| Formula | Symmetry | System | Functional | Remark | Result |
|---|---|---|---|---|---|
| hafnium zirconate | No. 65 | point defect Al_i | DD-RSH-CAM | a lower state may be missing; this method missed its lab check | transition level ε(3+/2+) measured from the VBM 5.59 eV; transition level ε(3+/2+) measured down from the CBM 0.86 eV |
| diamond cubic elemental silicon | - | Vac_Si-Al_Si associate, charge 0, spin 1/2, about C2h symmetry, nucleus: Si with 3 Si at 2.35 to 2.40 Å and 1 Al at 2.78 Å, 3.69 Å from the atom with the most spin, mean of 4 alike | HSE06 | sensitive to the k-mesh; rough, as it's sensitive to the k-mesh; the isotropic part lacks core polarization | isotropic hyperfine constant a(²⁹Si) -44.9 MHz; ²⁹Si anisotropic HFCC A_aniso (A∥ = A_iso + 2A_aniso) -6.56 MHz |
| amorphous indium gallium zinc oxide with an atomic ratio of In:Ga:Zn = 2:1:3 | - | O atom (bonded to 2 In, 1 Ga and 1 Zn; 3.76 Å from the defect) at interstitial H (charge +1; as a hydroxyl; nearest metals Zn at 2.3 Å, In at 2.3 Å, Zn at 2.4 Å, Ga at 2.7 Å and Zn at 3.0 Å) | r²SCAN | such values missed their lab check; a learned potential made the glass | ¹⁷O quadrupole coupling constant (C_Q) 3.09 MHz; electric field gradient asymmetry parameter 0.88 |
| hydrogenated amorphous silicon carbide (a-SiC:H, 42 at.% H, Si40C44H60 cell) | - | reaction Si-Si + H2 → Si-H + H-Si of one molecule with one Si-Si bond, mean over 3 typical bonds | rev-vdW-DF2 on r2SCAN+rVV10 geometries | barely checked against measurements; the glass is a bond-switching model; probably about 0.2 eV too low, to judge by coupled cluster on molecules; at some sites a higher saddle may lie on the way; at some sites the search may have missed a lower form | transition state energy ETS (referenced to the free gas and pristine glass) 2.95 eV |
| gallium zinc oxide (amorphous, 1 Ga per 1 Zn) | - | O atom (bonded to 3 Ga at 1.86 to 1.89 Å), defect-free, quenched sample 1 | r²SCAN | such values missed their lab check; a learned potential made the glass | ¹⁷O quadrupole coupling constant (C_Q) 5.40 MHz; electric field gradient asymmetry parameter 0.41 |
| bare NiAl(110) | - | C atom (bonded to 2 F, and to Ni of the surface) of intact adsorbed CF2, coverage 1.08 per nm² | RPBE ΔSCF on r2SCAN+rVV10 geometries | its lab check passed, but had no case like this; at best metastable, as a reacted form is lower | C 1s core-electron binding energy (CEBE) from EF on a scale anchored to one measured line 287.02 eV |
| monoclinic zirconium(IV) oxide | No. 14 | point defect Rh_Zr, net spin 1 μB at charge -4 and 0 μB at charge -5, in a metastable form at charge -5 | HISS | one charge is never the lowest (negative U); it has rearranged away from the named sites; this method missed its lab check | transition level ε(4-/5-) measured from the VBM 5.93 eV; transition level ε(4-/5-) measured down from the CBM 0.21 eV |
| bare Ag(111) surface | - | ordered monolayer of the thiol C6H6S (R-SH → RS* + ½ H2, R = phenyl), 3.47 molecules per nm², 1 per cell | rev-vdW-DF2 | this kind of calculation missed its lab check; without the metal adatoms that real thiolates bind; such changes were mostly too negative | overlayer-induced change in work function ΔW -0.38 eV |